## reaction Al(acac)Cl2* → Al(acac)Cl* + Cl* on Al-terminated Ni2Al3(10-11), acac: acetylacetonate
rev-vdW-DF2 results
Al-Cl distance in the transition state (breaking bond): 3.22 Å
magnitude of the transition state's imaginary frequency (rigid slab): 45 cm-1
net Bader charge on the adsorbate in the transition state: -2.54 e
zero-point correction to the forward barrier: -0.01 eV

## the reaction AlCl3* → AlCl2* + Cl* on Al-terminated Al3Ta(110) precovered with 5.7 I per nm², 1.4 nm² cell
rev-vdW-DF2 results
Al-Cl distance in the transition state (breaking bond): 2.95 Å
magnitude of the transition state's imaginary frequency (rigid slab): 56 cm-1
net Bader charge on the adsorbate in the transition state: -0.19 e
zero-point correction to the forward barrier: -0.01 eV